{"formula": "In6TeSSe4", "sg": "Cm, no. 8", "case": "isolated sheet, 1 monolayer", "xc": "LDA", "remark": "doubtful", "electron affinity [eV]": 4.5}
{"formula": "PbBr2", "sg": "R-3m", "case": "sheet, 3 layers", "xc": "r2SCAN+rVV10", "electron affinity [eV]": 4.2}
{"formula": "tetragonal zirconium dioxide", "case": "(100) surface, 5.4 Å thin film", "xc": "RPBE", "electron affinity [eV]": 2.2, "experiment": "ZrO2 (phase not stated): electron affinity 2.5 eV"}
{"formula": "LiBiO3 (lithium bismuthate)", "sg": "R-3c, no. 167", "case": "(11-20) surface, 10.9 Å thin film", "xc": "GGA-PBEsol", "electron affinity [eV]": 7.5}